{"formula": "hcp Sn", "xc": "LDA", "remark": "doubtful: it includes the strain energy of another functional's geometry", "energy per atom referenced to the Pm-3m structure [meV atom⁻¹]": 15.75}
{"formula": "Na6CSe", "sg": "P-6m2", "case": "on the lattice of Na6CTe", "xc": "PBE", "mean density of states in a window of roughly ±0.2 eV centred on EF [states/eV per atom]": 0.247}
{"formula": "Sr4In2PN", "sg": "Amm2", "xc": "PBEsol", "computed Eg [eV]": 0.00}
{"formula": "ScAlO3", "sg": "R3c", "case": "+1% uniaxial strain along [1-100]", "xc": "MACE-MPA-0+D3(BJ) (machine-learned potential)", "elastic strain energy [meV atom⁻¹]": 0.844, "uniaxial stress (+ tensile, − compressive) [GPa]": 2.803}
{"formula": "Cs4SnS4", "sg": "P-43m", "xc": "HSE06@PBE", "computed Eg^dir [eV]": 3.202}
{"formula": "MgCd5S6", "sg": "P3m1", "case": "on the lattice of MgCd5Se6", "xc": "r2SCAN", "lowest optical phonon frequency at Γ (imaginary shown as negative) [1/cm]": 29.86}
{"formula": "TaNb2VO10", "sg": "Pm", "xc": "PBE+U", "conduction-band effective mass [m_e]": 1.80}
{"formula": "NaY2Zn8In", "sg": "Pmm2", "case": "-0.8% uniaxial strain along [001]", "xc": "LDA", "mean density of states in a window of roughly ±0.4 eV centred on EF [states/eV per atom]": 0.483}
{"formula": "LiVH4", "sg": "I41md", "xc": "PBEsol", "remark": "not the ground state", "mean density of states in a window of roughly ±0.4 eV centred on EF [states/eV per atom]": 0.357, "spin polarization near the Fermi level [%]": 82.04}
{"formula": "Al4P2AsSb", "sg": "Cm", "xc": "GFN1-xTB (tight binding)", "Hill shear modulus [GPa]": 19.96, "polycrystalline Young's modulus (Hill) [GPa]": 54.31, "ν_VRH": 0.361, "empirical Vickers hardness estimate [GPa]": 3.013, "polycrystalline longitudinal sound velocity [km s⁻¹]": 5.164, "polycrystalline shear wave velocity [km s⁻¹]": 2.410}
{"formula": "ordered Ba2Mg0.5Zn0.5As2", "sg": "I222", "case": "-2.25% biaxial strain in the (001) plane, other dimensions held", "xc": "PBE", "elastic strain energy [meV atom⁻¹]": 9.719, "mean in-plane stress σ∥ (positive = tensile) [GPa]": -2.249}
{"formula": "ordered MoS0.5Se1.5", "case": "2D sheet, +2.25% biaxial strain in its plane", "xc": "HSE06@PBE", "computed Eg [eV]": 1.92}
{"formula": "alpha-Si3N4", "case": "+0.8% biaxial strain in the (10-10) plane", "xc": "RPBE", "hole effective mass (harmonic mean over directions) [m_e]": 1.473}
{"formula": "alpha-Bi2SeO5", "case": "+1.5% uniaxial strain along [001]", "xc": "optB88-vdW", "conduction-band effective mass [m_e]": 0.59}
{"formula": "HfVO4", "sg": "Pmn21", "xc": "PBEsol", "ΔEf [eV per atom]": -2.97}
{"formula": "PbLi2Sn", "sg": "Fm-3m", "xc": "MACE-MPA-0 (machine-learned potential)", "cell volume per atom [A^3/atom]": 21.8}